{"compound": "bond-breaking step Ir(CH₂CHCH₂)(CO)₃* → Ir(CH₂CCH₂)(CO)₃* + hydrogen adatom on iridium (211) with a preadsorbed CO density of 7.7 nm⁻²", "system": "surface cell area 1.82 nm²", "method": "rev-vdW-DF2", "C-H distance in the transition state (breaking bond) [Å]": 1.49, "magnitude of the transition state's imaginary frequency (rigid slab) [cm-1]": 641, "net Bader charge on the adsorbate in the transition state [e]": -0.19, "zero-point correction to the forward barrier [eV]": -0.10}